TiSn [Pnma] | r2SCAN | shear modulus: 40.3 GPa | Young's modulus: 107 GPa | Poisson ratio: 0.33 | density: 6.85 g/cm³ | hydrostatic bulk modulus: 101 GPa | universal anisotropy index: 1.2